First-principles data

tetragonal CdZnTe2 (#123) was studied in r2SCAN meta-GGA, where its formation energy equals -0.27 eV/atom.
Within DFT (PBEsol), tetragonal Al2IrMn (#123) is found to have a formation energy of -0.57 eV/atom.
Within PBE+D3(BJ), trigonal TaBi2Se3 (#156) is found to have a formation energy of -0.25 eV/atom.
tetragonal Al2MgS2Se2 (#109) was studied in SCAN (remark: doubtful: it includes the strain energy of another functional's geometry), where its formation energy equals -1.24 eV/atom.
trigonal CrMo2Ta3N6 (#156) was studied in LAK (remark: doubtful: it includes the strain energy of another functional's geometry), where its formation energy equals -0.59 eV/atom.
monoclinic Ge4SSe2Te (#6) was studied in PW91 (remark: doubtful: it includes the strain energy of another functional's geometry), where its formation energy equals -0.18 eV/atom.
Within MACE-MPA-0 (machine-learned potential), cubic Rh2Sb (#225) is found to have a formation energy of -0.34 eV/atom.
Within DFT (PBEsol), cubic Ga4Sb3P (#215) is found to have a formation energy of -0.14 eV/atom.
rhombohedral Zn2SSe (#160) was studied in DFT (PBE), where its formation energy equals -0.79 eV/atom.
hexagonal ReMoS2Te2 (#187) was studied in DFT (PBE) (remark: doubtful: it includes the strain energy of another functional's geometry), where its formation energy equals -0.22 eV/atom.
tetragonal BiLiO2 (#141) was studied in PW91, where its formation energy equals -1.40 eV/atom.
Within r2SCAN+rVV10, Ag2Ga (P-62m) (remark: doubtful: it includes the strain energy of another functional's geometry) is found to have a formation energy of -0.02 eV/atom.
orthorhombic VSi (#62) was studied in DFT (PBEsol), where its formation energy equals -0.48 eV/atom.
Within MACE-MPA-0 (machine-learned potential), Mg2HgS2Se (Cm) is found to have a formation energy of -0.95 eV/atom.
Within AM05, SnBi2S2Te2 (I-4m2) is found to have a formation energy of -0.15 eV/atom.
NiSnSb2 (R3m) was studied in r2SCAN meta-GGA (remark: doubtful: it includes the strain energy of another functional's geometry), where its formation energy equals 0.10 eV/atom.
cubic Ti2LaNaO6 (#225) was studied in SevenNet-0 (machine-learned potential), where its formation energy equals -3.04 eV/atom.
Within DFT-LDA, trigonal PtCs2C2 (#164) (remark: doubtful: it includes the strain energy of another functional's geometry) is found to have a formation energy of -0.04 eV/atom.
HfSnSi2O8 (I-4m2) was studied in DFT (PBE) (remark: doubtful: it includes the strain energy of another functional's geometry), where its formation energy equals -2.55 eV/atom.
Within DFT (PBE), CuPtSb (F-43m) is found to have a formation energy of -0.22 eV/atom.
Within DFT (PBEsol), monoclinic AgAsSSe (#11) is found to have a formation energy of -0.09 eV/atom.
Within TPSS, rhombohedral Al2TeSe (#160) (remark: doubtful: it includes the strain energy of another functional's geometry) is found to have a formation energy of -0.51 eV/atom.
Within SCAN, trigonal MoWSe2Te2 (#156) (remark: doubtful: it includes the strain energy of another functional's geometry) is found to have a formation energy of -0.34 eV/atom.
trigonal PbSnZnCl6 (#149) was studied in r2SCAN meta-GGA, where its formation energy equals -1.19 eV/atom.